Simulation summary

When a surface W atom (bonded to 10 W, and to 2 Cl of the adsorbate; 0.1 Å above the adsorbate-free surface's top heavy atom) beside the adsorbed product of the step WCl4* → WCl3* + Cl* (earlier: WCl5 dissociates at its bond to Cl) on bare W(110) surface (0.88 nm⁻² coverage) is calculated with r2SCAN on r2SCAN+rVV10 geometries (remark: the product may have lower forms), the initial-state Bader charge of W (no core hole) is 0.24 e and the q_Bader(W) with the core hole (hole charge included) is -0.29 e.